* phosphosilicate glass with one P to eight Si (modelled as Si32P4O74), reaction P=O + H2 → P(H)-OH of one molecule with one P=O bond, at one 1.45 Å bond picked as typical, with the attacked P bonded to O at 1.45, O at 1.57, O at 1.57 and O at 1.58 Å, and the double bond's O to 1 P, in the product: r2SCAN+rVV10 (remark: the glass is a bond-switching model) net Bader charge of the phosphorus atom under attack 3.58 e, double-bond O Bader charge -1.38 e, Bader charge on the attacking H atom of the molecule -0.54 e, Bader charge of the transferred hydrogen 0.65 e